DFT results

N12 predicts that an isolated sheet of Ta2Pt3S2Se8 (C2/m) (1L nanosheet) has a calculated band gap of 0.0 eV.
HSE06+D3(BJ) predicts that an isolated sheet of HfTaV2S8 (hafnium tantalum vanadium sulfide) (P2/m) (1L nanosheet) has a calculated band gap of 0.0 eV.